When NaCaYF6 (P3, No. 143) is calculated with mBEEF, the volume per atom is 12.4 Å^3/atom.

We ran rev-vdW-DF2 on ditungsten nitride (Pnnm, No. 58) (remark: doubtful: it includes the strain energy of another functional's geometry) and found that its formation energy per atom is -0.16 eV per atom. Experiment gives W2N (face-centred cubic, Fm-3m) a formation enthalpy of -17.2 kcal/mol.

When Mg2HfS3O (Cm, No. 8) is calculated with HSE12s, the lowest optical phonon frequency at Γ (imaginary shown as negative) is 85.20 cm-1.

We ran optB88-vdW on Tl2CdZnF6 (P4/mmm) (+1.2% biaxial strain in the (001) plane) and found that its energy relative to the unstrained structure is 2.132 meV per atom and its ⟨σ_∥⟩ (tension positive) is 1.734 GPa.